Within r2SCAN meta-GGA, Ga2Sc3N5 (No. 12) is found to have a formation energy of -1.34 eV/atom. Zr2CN4 (No. 164) was studied in HSE06 hybrid DFT, where its formation energy equals -1.18 eV/atom. Ga2Al2P3As (No. 25) was studied in r2SCAN meta-GGA, where its formation energy equals -0.60 eV/atom. Within DFT (PBEsol), TaW3 (No. 123) is found to have a formation energy of -0.09 eV/atom. RbPdH3 (No. 194) was studied in r2SCAN meta-GGA, where its formation energy equals -0.24 eV/atom. CsScGeBr6 (No. 149) was studied in MS2, where its formation energy equals -1.54 eV/atom. Within AM05, MoRuNi2 (No. 119) is found to have a formation energy of -0.04 eV/atom. Ti3Rh (No. 223) was studied in PET-OMAD-S (machine-learned potential), where its formation energy equals -0.45 eV/atom. V2Os (No. 164) was studied in DFT-LDA, where its formation energy equals -0.35 eV/atom. Within r2SCAN meta-GGA, Li2TiF6 (No. 162) is found to have a formation energy of -3.54 eV/atom. Y2Ni8SnGe (No. 71) was studied in DFT (PBEsol), where its formation energy equals -0.47 eV/atom. YScAu2Ge2 (No. 156) was studied in SCAN (remark: doubtful: it includes the strain energy of another functional's geometry), where its formation energy equals -1.03 eV/atom. Within HSE06 hybrid DFT, CsRb3Ni2O4 (No. 38) is found to have a formation energy of -1.27 eV/atom. TiNbZn6 (No. 123) was studied in optB86b-vdW, where its formation energy equals -0.19 eV/atom. Pd5SiAs (P4/mmm) was studied in RPA@r2SCAN (remark: doubtful: it includes the strain energy of another functional's geometry), where its formation energy equals -0.40 eV/atom. Within MACE-MPA-0 (machine-learned potential), CsAgOsO4 (No. 82) is found to have a formation energy of -1.07 eV/atom. Within r2SCAN meta-GGA, Ti3Ge (No. 223) is found to have a formation energy of -0.44 eV/atom. Within HSE06 hybrid DFT, LaAl (No. 221) is found to have a formation energy of -0.45 eV/atom. Within r2SCAN+D3(BJ), Sr2AuAs (No. 160) is found to have a formation energy of -1.02 eV/atom. Within mBEEF, C2I4S2 (No. 14) (remark: doubtful: it includes the strain energy of another functional's geometry) is found to have a formation energy of 0.38 eV/atom. Within r2SCAN-L, Sc2Pb (P63/mmc) is found to have a formation energy of -0.34 eV/atom. Ta3TiCN3 (No. 99) was studied in r2SCAN+SOC (remark: doubtful: it includes the strain energy of another functional's geometry), where its formation energy equals -1.15 eV/atom. Within PET-OMat-S (machine-learned potential), CaNiSn (P4/nmm) is found to have a formation energy of -0.47 eV/atom. Within DFT (PBEsol), In2PbCl6 (No. 146) is found to have a formation energy of -1.09 eV/atom. Within HSE06 hybrid DFT, TiMo2Al (No. 216) (remark: doubtful: it includes the strain energy of another functional's geometry) is found to have a formation energy of -0.21 eV/atom. Within AM05, SrMg5 (No. 191) is found to have a formation energy of -0.03 eV/atom. Within r2SCAN meta-GGA, Cs2ThI4Br2 (No. 12) is found to have a formation energy of -1.95 eV/atom. Within DFT (PBEsol), ZrTi2Pd3Si3 (P3m1) is found to have a formation energy of -0.73 eV/atom. Within r2SCAN meta-GGA, ZrSiO4 (P63mc) is found to have a formation energy of -3.20 eV/atom. Measurements on ZrSiO4 (phase not stated) find a formation enthalpy of -2033.4 kJ/mol (298 K). Within DFT (PBEsol), Sc4In2CN (No. 164) is found to have a formation energy of -0.94 eV/atom. Within MACE-MPA-0 (machine-learned potential), Mg2AuZn3 (R-3m) is found to have a formation energy of -0.26 eV/atom. Na2Al2S3Te (No. 5) was studied in MACE-MPA-0 (machine-learned potential), where its formation energy equals -1.08 eV/atom.